Calculated properties

Crystal  Symmetry  System  Functional  Work function [eV]
(103) tetragonal ZnZr2 surface  No. 139  -  r2SCAN+rVV10  4.3
(310) cubic HfMoNb2 surface  No. 225  -  r²SCAN  3.6
(011) orthorhombic N2WY surface  No. 62  -  r²SCAN  2.3
(0001) hexagonal BiIn2 surface  No. 194  -  r2SCAN+rVV10  4.1
(131) monoclinic Ac3Se2Sn surface  No. 15  -  r2SCAN+rVV10  2.8
(210) tetragonal Ga2MgZr2 surface  No. 127  -  r²SCAN  4.3
(210) cubic AsTe surface  No. 225  -  r2SCAN+rVV10  4.4
Sc2BC2  I4/mmm  (110) surface  r²SCAN  3.2
(010) orthorhombic Cd5Li2O5 surface  No. 38  -  r²SCAN  3.9
Ni7PdGe8  P-1  (02-1) surface, no spin  r²SCAN  4.9
Sc2In3Al  Cmmm  (131) surface  r²SCAN  4.1
(112) orthorhombic Ni2Sc2Zn surface  No. 71  no spin  r²SCAN  3.8